Calculated properties

SrNiRuGe2 [I-4m2, No. 119]
functional: AM05
atomic volume: 18 Å^3/atom

Zn2Cd2SeS3 [P1, No. 1]
functional: SevenNet-0 (machine-learned potential)
atomic volume: 23 Å^3/atom

Nb6Mo [C2/m]
functional: GFN1-xTB (tight binding)
atomic volume: 19 Å^3/atom

La5AgS8 [F-43m]
functional: DFT (PBEsol)
atomic volume: 29 Å^3/atom